Sc2SiTe (R-3m), +1% biaxial strain in the (10-10) plane | PBEsol (remark: without LO-TO splitting) | ω_max(Γ): 321 cm^-1
LaZnIn2 (P4/mmm) | PBEsol (remark: without LO-TO splitting) | ω_max(Γ): 154 cm^-1
SrCu (R-3m), -3% uniaxial strain along [0001] | optB88-vdW (remark: without LO-TO splitting) | ω_max(Γ): 174 cm^-1
Ge₅Nb₄Sn (R3m, #160) | r2SCAN (remark: without LO-TO splitting) | ω_max(Γ): 257 cm^-1